Simulation summary

compound & symmetry & method & surface energy [J/m2] \\
\hline
Zn$_{2}$PI(110) surface & I$\bar{4}$2d & r2SCAN+rVV10 & 0.55 \\